1. RbHgScF6 in P312: r2SCAN + SOC band gap E$_{g}$ including spin-orbit coupling (r2SCAN) 3.86 eV
2. SrPd$_{4}$In$_{8}$ in No. 139: r²SCAN imaginary part of the interband dielectric function at 0.5 eV 73, imaginary part of the interband dielectric function at 0.75 eV 63, imaginary part of the interband dielectric function at 1 eV 40, imaginary part of the interband dielectric function at 1.25 eV 30, imaginary part of the interband dielectric function at 1.5 eV 31, imaginary part of the interband dielectric function at 2 eV 21
3. La$_{2}$TiIr$_{4}$Ge$_{3}$ in No. 115: r²SCAN 5d orbital population per La atom (occupied states) 2.2, band center ε_5d − E$_{F}$ of occupied La states -2.80 eV, 4f orbital population per La atom (occupied states) 0.2, band center ε_4f − E$_{F}$ of occupied La states -2.11 eV, 3d orbital population per Ti atom (occupied states) 2.8, band center ε_3d − E$_{F}$ of occupied Ti states -2.32 eV
4. Cs2NaTmBr6 in Fm-3m: r2SCAN+rVV10 shifted to the HSE06 gap direct-transition absorption onset at α = 10 × 10⁴ cm⁻¹ 6.03 eV, linear absorption coefficient (direct transitions, 589 nm) 0.00 per μm, photovoltaic efficiency limit of a 0.5 μm film from direct optical transitions 0.0 %
5. Ba$_{12}$PtAu$_{6}$ in No. 148: r²SCAN average Bader volume per Ba atom 37.8 Å^3, average Bader volume per Pt atom 47.9 Å^3, average Bader volume per Au atom 54.1 Å^3
6. cadmium chloride (CdCl$_{2}$) in No. 166: r2SCAN+rVV10 electron DOS effective mass 0.38 mₑ, effective density of states in the conduction band at 300 K 5.8e+18 cm⁻³, energy of the next conduction band above the lowest one 2.52 eV, effective mass of holes 1.7 mₑ, density of states effective mass of holes 12 mₑ, valence-band effective DOS at 300 K 1e+21 cm⁻³
7. La$_{4}$Zn in No. 139: r²SCAN site-projected magnetic moment of Zn -0.08 μ_B
8. Ni12ZnSi3 in P4/mmm: r²SCAN plasma energy ħω_p 2.46 eV, √⟨v_F²⟩ 2.08 ×10⁵ m/s, figure of merit ρ$_{0λ}$ 20.3 ×10⁻¹⁶ Ω m², ħω_p,min 2.01 eV, max. plasma freq. 2.65 eV, ρ$_{0λ}$ along the best axis 17.7 ×10⁻¹⁶ Ω m²
9. InSn$_{2}$Sb$_{3}$ in No. 139: HSE06 bandgap calculated with spin–orbit coupling (SOC) 0.00 eV
10. La5IrSe4 in I4/mmm: r2SCAN+rVV10 imaginary part of the interband dielectric function at 0.5 eV 56, imaginary part of the interband dielectric function at 0.75 eV 27, imaginary part of the interband dielectric function at 1 eV 11, imaginary part of the interband dielectric function at 1.25 eV 6.4, imaginary part of the interband dielectric function at 1.5 eV 5.2, imaginary part of the interband dielectric function at 2 eV 4.5
11. Sc$_{3}$CoAl$_{5}$ in No. 38: r²SCAN electric field gradient V$_{zz}$ at Co 2.32 ×10²¹ V/m², quadrupole asymmetry parameter for cobalt 0.60, magnitude of C$_{Q}$(Co) 23.5 MHz, highest ν$_{NQR}$(Co) 4.85 MHz
12. CaLaBiFeO$_{6}$ in No. 7: r2SCAN+U average Bader volume per Ca atom 12.1 Å^3, average Bader volume per La atom 18.0 Å^3, average Bader volume per Bi atom 14.7 Å^3, average Bader volume per Fe atom 7.6 Å^3, average Bader volume per O atom 13.6 Å^3
13. HfFeIr$_{4}$Zn$_{2}$ in No. 123: r²SCAN absorption cross section per particle volume (C$_{abs}$/V) for a small sphere immersed in water, 400 to 700 nm 9.2 μm²/μm³, absorption cross section per particle volume (C$_{abs}$/V) for a small sphere immersed in water, 700 to 1350 nm 3.1 μm²/μm³
14. Bi$_{2}$Te$_{2}$Se in No. 11: r2SCAN+rVV10 effective mass of holes at 2° to the a-axis 0.57 mₑ, b-axis hole effective mass 0.68 mₑ, hole eff. mass (2° from ab-plane normal) 0.87 mₑ
15. Mn$_{3}$Pt in No. 194: r²SCAN site-projected magnetic moment of Pt 0.08 μ_B
16. YCo$_{4}$In in No. 216: r²SCAN cell volume per atom 14.8 Å^3/atom